Computed values

We ran harmonic transition-state theory on optB88-vdW//rev-vdW-DF2 on splitting of chemisorbed WO2Cl2 into adsorbed WOCl2 and an oxygen adatom on Si-terminated WSi2(112) with the tetragonal structure (remark: the same calculation in rev-vdW-DF2 missed its lab check on barriers; an earlier saddle may be higher; it probably has a faster way to split) and found that its log10 of the forward rate constant in s⁻¹ (200 °C) is 2.0, its log10 of the forward rate constant in s⁻¹ (300 °C) is 3.9, its log10 of the forward rate constant in s⁻¹ (400 °C) is 5.2 and its log10 of the reaction probability per collision from the gas (300 °C) is 0.0. We ran harmonic transition-state theory on rev-vdW-DF2 on the reaction Mo(CH2CHCH)Cp(CO)2* → MoCp(CO)2* + CH2CHCH* on Mo(110) (remark: this method missed its lab check on barriers) and found that its log10 of the forward rate constant in s⁻¹ (200 °C) is 8.9, its log10 of the forward rate constant in s⁻¹ (300 °C) is 9.7, its log10 of the forward rate constant in s⁻¹ (400 °C) is 10.3 and its log10 of the backward rate constant in s⁻¹ (300 °C, per site at unit coverages) is 4.0. When Ru(CH2C(CH)CH2)(CO)3(a) → Ru(CO)3(a) + CH2C(CH)CH2(a) on ruthenium (10-15) is calculated with harmonic transition-state theory on optB88-vdW//rev-vdW-DF2 (remark: the same calculation in rev-vdW-DF2 missed its lab check on barriers; the barrier may be too low, as DFT didn't follow the whole path), the log10 of the forward rate constant in s⁻¹ (200 °C) is 8.2, the log10 of the forward rate constant in s⁻¹ (300 °C) is 9.0, the log10 of the forward rate constant in s⁻¹ (400 °C) is 9.5 and the log10 of the backward rate constant in s⁻¹ (300 °C, per site at unit coverages) is 4.7. We ran harmonic transition-state theory on r²SCAN+rVV10//rev-vdW-DF2 on SiCl_ads → Cl_ads + Si_ads on Si-precovered Rh(211), with 23.4 × 10^14 Si atoms/cm² already on the surface (1.07 nm² cell) (remark: the same calculation in rev-vdW-DF2 missed its lab check on clean surfaces' barriers; the surface itself rearranges; the layer rearranges into a lower form than its reference; an adsorbed state may be short-lived; the layer has a lower arrangement that the search missed; the barrier may be far too high, as the path may not begin at the reactant's lowest pose; counts from the reactant's rearranged layer; the top may be too high, as its layer is in a higher form than the reactant's; only an estimate, as no saddle converged; the slab's lower magnetic state isn't used; may be too fast, as any rise to the separated fragments isn't counted) and found that its log10 of the forward rate constant in s⁻¹ (200 °C) is 4.5, its log10 of the forward rate constant in s⁻¹ (300 °C) is 5.9 and its log10 of the forward rate constant in s⁻¹ (400 °C) is 6.9. When CH2C(CH)CH2(a) → CH2CCH2(a) + CH(a), IrAl(110), Al/Ir termination is calculated with harmonic transition-state theory on rev-vdW-DF2 (remark: this method missed its lab check on barriers), the log10 of the forward rate constant in s⁻¹ (200 °C) is 7.6, the log10 of the forward rate constant in s⁻¹ (300 °C) is 8.6, the log10 of the forward rate constant in s⁻¹ (400 °C) is 9.4 and the log10 of the backward rate constant in s⁻¹ (300 °C, per site at unit coverages) is 9.3. When the decomposition of surface-bound WF3 to surface-bound WF2 and fluorine adatom on W(110) is calculated with harmonic transition-state theory on RPBE//rev-vdW-DF2, the log10 of the forward rate constant in s⁻¹ (200 °C) is 7.0, the log10 of the forward rate constant in s⁻¹ (300 °C) is 8.1, the log10 of the forward rate constant in s⁻¹ (400 °C) is 8.8 and the log10 of the backward rate constant in s⁻¹ (300 °C, per site at unit coverages) is 8.7. When *Al(CH3)2F → *Al(CH3)2 + *F on the Al/Co-terminated CoAl(110) facet is calculated with harmonic transition-state theory on rev-vdW-DF2 (remark: this method missed its lab check on barriers), the log10 of the forward rate constant in s⁻¹ (200 °C) is 8.0, the log10 of the forward rate constant in s⁻¹ (300 °C) is 9.0, the log10 of the forward rate constant in s⁻¹ (400 °C) is 9.6, the log10 of the backward rate constant in s⁻¹ (300 °C, per site at unit coverages) is 11.7 and the log10 of the reaction probability per collision from the gas (300 °C) is 0.0. When the reaction AlH2(N(CH3)3)* → AlH(N(CH3)3)* + H* on Al-terminated θ-CuAl2(001) is calculated with harmonic transition-state theory on rev-vdW-DF2 (remark: this method missed its lab check on barriers; the surface itself rearranges), the log10 of the forward rate constant in s⁻¹ (200 °C) is 7.8, the log10 of the forward rate constant in s⁻¹ (300 °C) is 8.8, the log10 of the forward rate constant in s⁻¹ (400 °C) is 9.5 and the log10 of the backward rate constant in s⁻¹ (300 °C, per site at unit coverages) is 10.6. When MoI3_ads → MoI2_ads + I_ads on silicon-terminated Mo3Si(110) is calculated with harmonic transition-state theory on rev-vdW-DF2 (remark: this method missed its lab check on barriers), the log10 of the forward rate constant in s⁻¹ (200 °C) is 9.5, the log10 of the forward rate constant in s⁻¹ (300 °C) is 9.9, the log10 of the forward rate constant in s⁻¹ (400 °C) is 10.3 and the log10 of the backward rate constant in s⁻¹ (300 °C, per site at unit coverages) is 11.0. We ran harmonic transition-state theory on r²SCAN+rVV10//rev-vdW-DF2 on the reaction Si2H6* → 2 SiH3* on Ru/Si-terminated CsCl-type RuSi(110) (remark: the same calculation in rev-vdW-DF2 missed its lab check on barriers; an adsorbate has partly split; it probably has a faster way to split) and found that its log10 of the forward rate constant in s⁻¹ (200 °C) is 2.2, its log10 of the forward rate constant in s⁻¹ (300 °C) is 4.2 and its log10 of the forward rate constant in s⁻¹ (400 °C) is 5.7. When *CH3NCH2 → *CH2NCH2 + *H on the Ni/Si-terminated NiSi(111) facet is calculated with harmonic transition-state theory on optB88-vdW//rev-vdW-DF2 (remark: the same calculation in rev-vdW-DF2 missed its lab check on barriers), the log10 of the forward rate constant in s⁻¹ (200 °C) is 2.7, the log10 of the forward rate constant in s⁻¹ (300 °C) is 4.5, the log10 of the forward rate constant in s⁻¹ (400 °C) is 5.7, the log10 of the backward rate constant in s⁻¹ (300 °C, per site at unit coverages) is 3.1 and the log10 of the reaction probability per collision from the gas (300 °C) is 0.0. When the decomposition of surface-bound CCHCHO to surface-bound CCHCO and hydrogen adatom on Ir(111) is calculated with harmonic transition-state theory on rev-vdW-DF2 (remark: this method missed its lab check on barriers), the log10 of the forward rate constant in s⁻¹ (200 °C) is 7.9, the log10 of the forward rate constant in s⁻¹ (300 °C) is 8.9, the log10 of the forward rate constant in s⁻¹ (400 °C) is 9.6 and the log10 of the backward rate constant in s⁻¹ (300 °C, per site at unit coverages) is 6.5. When the elementary step CH3CH* + * → CH3* + CH* on Ni(111) is calculated with harmonic transition-state theory on optB88-vdW//rev-vdW-DF2 (remark: the same calculation in rev-vdW-DF2 missed its lab check on barriers), the log10 of the forward rate constant in s⁻¹ (200 °C) is 3.1, the log10 of the forward rate constant in s⁻¹ (300 °C) is 4.8, the log10 of the forward rate constant in s⁻¹ (400 °C) is 6.0 and the log10 of the backward rate constant in s⁻¹ (300 °C, per site at unit coverages) is 4.2. When the reaction Ta(N(CH3)2)* → Ta(CH3NCH2)* + H* on N-terminated ε-TaN(10-11) is calculated with harmonic transition-state theory on rev-vdW-DF2 (remark: this method missed its lab check on barriers; the barrier may be too low, as DFT didn't follow the whole path), the log10 of the forward rate constant in s⁻¹ (200 °C) is 8.4, the log10 of the forward rate constant in s⁻¹ (300 °C) is 9.1, the log10 of the forward rate constant in s⁻¹ (400 °C) is 9.6 and the log10 of the backward rate constant in s⁻¹ (300 °C, per site at unit coverages) is -0.1. When HCl_ads + O_ads → OH_ads + Cl_ads on nickel-terminated δ-Ni2Si(100) (lattice constants b < a < c) is calculated with harmonic transition-state theory on rev-vdW-DF2 (remark: this method missed its lab check on barriers), the log10 of the forward rate constant in s⁻¹ (200 °C, per site at unit coverages) is 10.2, the log10 of the forward rate constant in s⁻¹ (300 °C, per site at unit coverages) is 10.5, the log10 of the forward rate constant in s⁻¹ (400 °C, per site at unit coverages) is 10.8 and the log10 of the backward rate constant in s⁻¹ (300 °C, per site at unit coverages) is 2.1. When the reaction Ir(cyclo[C(CHCH3)CHCHCHCH])(cod)* → Ir(cod)* + cyclo[C(CHCH3)CHCHCHCH]* on Si-terminated IrSi(011) (axes b < a < c) (cod: 1,5-cyclooctadiene) is calculated with harmonic transition-state theory on r²SCAN+rVV10//rev-vdW-DF2 (remark: the same calculation in rev-vdW-DF2 missed its lab check on barriers; no saddle was found on the path), the log10 of the forward rate constant in s⁻¹ (200 °C) is 9.8, the log10 of the forward rate constant in s⁻¹ (300 °C) is 10.6, the log10 of the forward rate constant in s⁻¹ (400 °C) is 11.1 and the log10 of the backward rate constant in s⁻¹ (300 °C, per site at unit coverages) is 0.8. When OH* → H* + O* on the Si-terminated (011) facet of RhSi (MnP structure type, axes b < a < c) is calculated with harmonic transition-state theory on optB88-vdW//rev-vdW-DF2 (remark: the same calculation in rev-vdW-DF2 missed its lab check on barriers), the log10 of the forward rate constant in s⁻¹ (200 °C) is -2.2, the log10 of the forward rate constant in s⁻¹ (300 °C) is 0.4, the log10 of the forward rate constant in s⁻¹ (400 °C) is 2.2 and the log10 of the backward rate constant in s⁻¹ (300 °C, per site at unit coverages) is 8.8. When bond cleavage in SiICH3* to yield CH3* and SiI* on the Si-terminated TiSi(210) slab (bulk cell with b < c < a) is calculated with harmonic transition-state theory on optB88-vdW//rev-vdW-DF2 (remark: the same calculation in rev-vdW-DF2 missed its lab check on barriers), the log10 of the forward rate constant in s⁻¹ (200 °C) is 0.8, the log10 of the forward rate constant in s⁻¹ (300 °C) is 3.0, the log10 of the forward rate constant in s⁻¹ (400 °C) is 4.5 and the log10 of the backward rate constant in s⁻¹ (300 °C, per site at unit coverages) is 9.3. We ran harmonic transition-state theory on RPBE//rev-vdW-DF2 on *AlH2(CH2CHCH2) → *AlH(CH2CHCH2) + *H on the Al/Rh-terminated RhAl(110) facet and found that its log10 of the forward rate constant in s⁻¹ (200 °C) is 12.8, its log10 of the forward rate constant in s⁻¹ (300 °C) is 12.8, its log10 of the forward rate constant in s⁻¹ (400 °C) is 12.8, its log10 of the backward rate constant in s⁻¹ (300 °C, per site at unit coverages) is 12.0 and its log10 of the reaction probability per collision from the gas (300 °C) is 0.0. When the reaction Ni(CH3C(O)CC(CH3)O)* → Ni* + CH3C(O)CC(CH3)O* on Al/Ni-terminated NiAl(110) is calculated with harmonic transition-state theory on r²SCAN+rVV10//rev-vdW-DF2 (remark: the same calculation in rev-vdW-DF2 missed its lab check on barriers; no saddle was found on the path), the log10 of the forward rate constant in s⁻¹ (200 °C) is 8.5, the log10 of the forward rate constant in s⁻¹ (300 °C) is 9.5, the log10 of the forward rate constant in s⁻¹ (400 °C) is 10.2 and the log10 of the backward rate constant in s⁻¹ (300 °C, per site at unit coverages) is 12.3. When the reaction chd* → cyclo[CH2CHCHCHCHCH]* + H* on Si-terminated C49-TiSi2(021) (axes a < c < b) (chd: 1,3-cyclohexadiene) is calculated with harmonic transition-state theory on RPBE//rev-vdW-DF2, the log10 of the forward rate constant in s⁻¹ (200 °C) is 5.1, the log10 of the forward rate constant in s⁻¹ (300 °C) is 6.6, the log10 of the forward rate constant in s⁻¹ (400 °C) is 7.6 and the log10 of the reaction probability per collision from the gas (300 °C) is -12.0. We ran harmonic transition-state theory on optB88-vdW//rev-vdW-DF2 on the reaction AlCl3I* → AlCl2I* + Cl* on Al-terminated Al3Ta(110) (remark: the same calculation in rev-vdW-DF2 missed its lab check on barriers) and found that its log10 of the forward rate constant in s⁻¹ (200 °C) is 5.1, its log10 of the forward rate constant in s⁻¹ (300 °C) is 6.4, its log10 of the forward rate constant in s⁻¹ (400 °C) is 7.3 and its log10 of the backward rate constant in s⁻¹ (300 °C, per site at unit coverages) is 0.1. We ran harmonic transition-state theory on optB88-vdW//rev-vdW-DF2 on CH3C(CH)CH3(ads) → CH3C(C)CH3(ads) + H(ads) on Al-terminated γ-TiAl(110) (remark: the same calculation in rev-vdW-DF2 missed its lab check on barriers) and found that its log10 of the forward rate constant in s⁻¹ (200 °C) is 10.7, its log10 of the forward rate constant in s⁻¹ (300 °C) is 11.2, its log10 of the forward rate constant in s⁻¹ (400 °C) is 11.6 and its log10 of the backward rate constant in s⁻¹ (300 °C, per site at unit coverages) is 5.5. We ran harmonic transition-state theory on RPBE//rev-vdW-DF2 on the reaction CH2N* → HCN* + H* on Si-terminated HfSi(210) (axes b < c < a) and found that its log10 of the forward rate constant in s⁻¹ (200 °C) is 2.0, its log10 of the forward rate constant in s⁻¹ (300 °C) is 4.0, its log10 of the forward rate constant in s⁻¹ (400 °C) is 5.4 and its log10 of the backward rate constant in s⁻¹ (300 °C, per site at unit coverages) is 9.6. We ran harmonic transition-state theory on optB88-vdW//rev-vdW-DF2 on the reaction Zn(C2H5)(hfac)* → Zn(hfac)* + C2H5* on Cu(111) (hfac: hexafluoroacetylacetonate) (remark: the same calculation in rev-vdW-DF2 missed its lab check on barriers) and found that its log10 of the forward rate constant in s⁻¹ (200 °C) is 8.6, its log10 of the forward rate constant in s⁻¹ (300 °C) is 9.1, its log10 of the forward rate constant in s⁻¹ (400 °C) is 9.5, its log10 of the backward rate constant in s⁻¹ (300 °C, per site at unit coverages) is 11.2 and its log10 of the reaction probability per collision from the gas (300 °C) is 0.0. We ran harmonic transition-state theory on rev-vdW-DF2 on the reaction NbCp(CO)4* → Nb(cyclo[CCHCHCHCH])(CO)4* + H* on Si-terminated NbSi2(10-12) precovered with 15.6 Nb per nm² (2.05 nm² cell) (remark: this method missed its lab check on clean surfaces' barriers; the surface itself rearranges; it may split as it lands; the barrier may be too high, as the path starts above the reactants' lowest state; may be too fast, as any rise to the separated fragments isn't counted) and found that its log10 of the forward rate constant in s⁻¹ (200 °C) is -6.0, its log10 of the forward rate constant in s⁻¹ (300 °C) is -2.6 and its log10 of the forward rate constant in s⁻¹ (400 °C) is -0.1. We ran harmonic transition-state theory on RPBE//rev-vdW-DF2 on the reaction SiCl2I* → SiClI* + Cl* on Si-terminated ZrSi2(021) (axes c < a < b) (remark: the barrier may be too low, as DFT didn't follow the whole path) and found that its log10 of the forward rate constant in s⁻¹ (200 °C) is 8.2, its log10 of the forward rate constant in s⁻¹ (300 °C) is 8.9, its log10 of the forward rate constant in s⁻¹ (400 °C) is 9.4 and its log10 of the backward rate constant in s⁻¹ (300 °C, per site at unit coverages) is 2.6.